Calculated properties

PET-OMAD-S (machine-learned potential) gives trigonal Hf4Se3S5 in P3m1, no. 156 (remark: doubtful: it includes the strain energy of another functional's geometry) an energy relative to the Cm ordering with 58% unlike pairs of -0.525 meV atom⁻¹.